First-principles data

PBEsol + Landauer transport gives the Cu impurity in a Σ7 [-111](321) symmetric tilt boundary of FCC Al (on Al sites, solute coverage 3.35 atoms/nm²) (remark: the same calculation in r2SCAN missed its lab check on pure metals' clean boundaries; may not be converged) an increase in resistance-area product over the clean boundary of 0.054 fΩ m², a Sharvin-corrected specific resistance of 0.379 fΩ m², an average probability of electron reflection of 35.9 % and an area-normalized Landauer conductance of 0.9469 ×10¹⁵ S/m².
PBEsol + Landauer transport predicts that the C impurity in a Σ7 [-111](321) symmetric tilt boundary of FCC Ir (interstitial solute, N/A = 3.62 nm⁻²) (remark: the same calculation in r2SCAN missed its lab check on pure metals' clean boundaries; the functionals differ widely on the added resistance; may not be converged) has an increase in resistance-area product over the clean boundary of -0.064 fΩ m², a Sharvin-corrected specific resistance of 0.660 fΩ m², an average probability of electron reflection of 57.1 % and an area-normalized Landauer conductance of 0.8650 ×10¹⁵ S/m².
LAK + Landauer transport gives Ti at the Σ19 (116)[1-10] symmetric tilt grain boundary in bcc Mo (substituting for Mo, 3.27 solute atoms per nm²) (remark: the same calculation in r2SCAN missed its lab check on pure metals' clean boundaries; may not be converged) an increase in resistance-area product over the clean boundary of -0.13 fΩ m², a Sharvin-corrected specific resistance of 0.767 fΩ m², an average probability of electron reflection of 47.8 % and an area-normalized Landauer conductance of 0.6234 ×10¹⁵ S/m².
PBEsol + Landauer transport gives Ta substituting for Ni at the Σ3 (112)[1-10] symmetric tilt grain boundary in CsCl-type NiAl (1.24 solute atoms per nm²) (remark: the same calculation in r2SCAN missed its lab check on pure metals' clean boundaries; may not be converged) an increase in resistance-area product over the clean boundary of 0.349 fΩ m², a Sharvin-corrected specific resistance of 0.629 fΩ m², an average probability of electron reflection of 39.8 % and an area-normalized Landauer conductance of 0.6322 ×10¹⁵ S/m².
LAK + Landauer transport gives interstitial O at the Σ5 (310)[001] symmetric tilt grain boundary in fluorite CoSi2 (1.12 solute atoms per nm²) (remark: the same calculation in r2SCAN missed its lab check on pure metals' clean boundaries; a lower structure may exist; may not be converged) an increase in resistance-area product over the clean boundary of -0.050 fΩ m², a Sharvin-corrected specific resistance of 2.42 fΩ m², an average probability of electron reflection of 65.6 % and an area-normalized Landauer conductance of 0.2707 ×10¹⁵ S/m².
LAK + Landauer transport predicts that Al at the Σ17 (410)[001] symmetric tilt grain boundary in fcc Cu (on Cu sites, solute coverage 3.79 atoms/nm²) (remark: the same calculation in r2SCAN missed its lab check on pure metals' clean boundaries; may not be converged) has an increase in resistance-area product over the clean boundary of 0.054 fΩ m², a Sharvin-corrected specific resistance of 0.187 fΩ m², an average probability of electron reflection of 17.5 % and an area-normalized Landauer conductance of 0.9352 ×10¹⁵ S/m².
r2SCAN + Landauer transport predicts that RuAl (CsCl structure) Σ3 (112)[1-10] STGB containing interstitial H (2.29 solute atoms/nm²) (remark: this method missed its lab check on pure metals' clean boundaries) has an increase in resistance-area product over the clean boundary of -0.027 fΩ m², a Sharvin-corrected specific resistance of 0.627 fΩ m², an average probability of electron reflection of 46.2 % and an area-normalized Landauer conductance of 0.7361 ×10¹⁵ S/m².
LAK + Landauer transport gives P solute at the (11-21)[1-100] STGB in hcp Ru (on Ru sites, solute coverage 2.39 atoms/nm²) (remark: the same calculation in r2SCAN missed its lab check on pure metals' clean boundaries; may not be converged) an increase in resistance-area product over the clean boundary of 0.216 fΩ m², a Sharvin-corrected specific resistance of 0.614 fΩ m², an average probability of electron reflection of 49.1 % and an area-normalized Landauer conductance of 0.7995 ×10¹⁵ S/m².
LAK + Landauer transport predicts that Al substituting for Cu at the (211) twin boundary in θ-CuAl2 (2.71 solute atoms/nm²) (remark: the same calculation in r2SCAN missed its lab check on pure metals' clean boundaries; may include another fault beside the boundary; may not be converged) has an increase in resistance-area product over the clean boundary of 0.057 fΩ m², a Sharvin-corrected specific resistance of 1.00 fΩ m², an average probability of electron reflection of 48.3 % and an area-normalized Landauer conductance of 0.4813 ×10¹⁵ S/m².
LAK + Landauer transport predicts that the chlorine-containing Σ = 3 (112)[1-10] symmetrical tilt boundary in face-centred cubic Rh (on Rh sites, solute coverage 1.41 atoms/nm²) (remark: the same calculation in r2SCAN missed its lab check on pure metals' clean boundaries; may not be converged) has an increase in resistance-area product over the clean boundary of 0.063 fΩ m², a Sharvin-corrected specific resistance of 0.411 fΩ m², an average probability of electron reflection of 48.9 % and an area-normalized Landauer conductance of 1.192 ×10¹⁵ S/m².
r2SCAN + Landauer transport predicts that S at the asymmetric 104° grain boundary (2 -3 5)/(-1 0 -1) in MnP-type NiSi (lowest-energy configuration from the search, coverage 3.16 nm⁻²) (remark: this method missed its lab check on pure metals' clean boundaries; the solute changed the boundary's structure; a lower structure may exist; may not be converged) has an increase in resistance-area product over the clean boundary of 0.29 fΩ m², a Sharvin-corrected specific resistance of 2.22 fΩ m², an average electron reflection coefficient, incident from the (2 -3 5) grain of 55.5 %, an average electron reflection coefficient, incident from the (-1 0 -1) grain of 58.8 % and an area-normalized Landauer conductance of 0.2570 ×10¹⁵ S/m².
r2SCAN + Landauer transport gives the (131) twin boundary in C54 TiSi₂ decorated with C interstitials (2.74 solute atoms per nm², axes named a < b < c) (remark: this method missed its lab check on pure metals' clean boundaries; may not be converged) an increase in resistance-area product over the clean boundary of -0.34 fΩ m², a Sharvin-corrected specific resistance of 1.60 fΩ m², an average probability of electron reflection of 50.0 % and an area-normalized Landauer conductance of 0.3118 ×10¹⁵ S/m².
PBEsol + Landauer transport gives interstitial B at the Σ11 (113)[1-10] symmetric tilt grain boundary in L12 Al3Sc (0.9 solute atoms/nm²) (remark: the same calculation in r2SCAN missed its lab check on pure metals' clean boundaries; may not be converged) an increase in resistance-area product over the clean boundary of -0.21 fΩ m², a Sharvin-corrected specific resistance of 1.50 fΩ m², an average probability of electron reflection of 46.4 % and an area-normalized Landauer conductance of 0.3085 ×10¹⁵ S/m².